DFT results

formula, symmetry, case, theory, remark, result
CuF₃, -, "neutral F monovacancy (V_F) in a sheet, supercell size: 32 atoms, chemical potential limit: F-rich", HSE06, doubtful: two programs disagree under PBEsol, defect formation energy 1.59 eV
Y₃RhPd₂InSn₂, Cm, "neutral Pd monovacancy (V_Pd), cell size N_atoms = 27", r²SCAN, -, mean outward shift of the defect site's first shell of neighbours 0.007 Å; largest shift of a host atom 0.212 Å
UCuGa, P6₃/mmc, "(101̄0) slab, film thickness 11.9 Å", PBEsol+SOC, -, surface energy 1.45 J/m2
monoclinic 1T'-WTe₂, -, "two-dimensional crystal, 2-layer-thick film", optPBE-vdW, -, density of states within about 0.2 eV of the Fermi level 0.177 states/eV per atom